First-principles data

TaAl12 [Im-3] by r2SCAN -> imaginary dielectric function ε_2 (interband only) at 3 eV 20, imaginary dielectric function ε_2 (interband only) at 5 eV 5.7
CaMg5Sn6 [Immm] by r2SCAN -> imaginary dielectric function ε_2 (interband only) at 3 eV 14, imaginary dielectric function ε_2 (interband only) at 5 eV 3.3
BaSrNi4Si2 [P-6m2] by r2SCAN -> imaginary dielectric function ε_2 (interband only) at 0.5 eV 6.7, imaginary dielectric function ε_2 (interband only) at 0.75 eV 8.0, imaginary dielectric function ε_2 (interband only) at 1 eV 8.9, imaginary dielectric function ε_2 (interband only) at 1.25 eV 13, imaginary dielectric function ε_2 (interband only) at 1.5 eV 12, imaginary dielectric function ε_2 (interband only) at 2 eV 10
InSbTe3 [P21/m] by r2SCAN+rVV10 -> imaginary dielectric function ε_2 (interband only) at 0.5 eV 4.7, imaginary dielectric function ε_2 (interband only) at 0.75 eV 3.9, imaginary dielectric function ε_2 (interband only) at 1 eV 9.4, imaginary dielectric function ε_2 (interband only) at 1.25 eV 22, imaginary dielectric function ε_2 (interband only) at 1.5 eV 18, imaginary dielectric function ε_2 (interband only) at 2 eV 19